DFT results

[DFT (PBEsol)] GaBO₂Te (Cc): hole effective mass mh* harmonically averaged over directions = 0.406 m₀
[DFT (r2SCAN)] TiAl (P-6m2): frequency of the lowest Γ-point optical mode (negative values denote imaginary frequencies) = 187.4 cm⁻¹